When W3Te2S4 (Fmm2) is calculated with r2SCAN+rVV10, the total magnetic moment per atom is 0.00 μB per atom.

We ran r2SCAN on rhombohedral HfMoC2 (R-3m) and found that its total magnetic moment per atom is 0.00 μB per atom.

When rhombohedral GdB3O6 (R-3c) is calculated with r2SCAN, the total magnetic moment per atom is 0.00 μB per atom.

When monoclinic K2CoPt2S4 (C2/m) is calculated with r2SCAN (remark: the magnetic order is undecided), the total magnetic moment per atom is 0.00 μB per atom.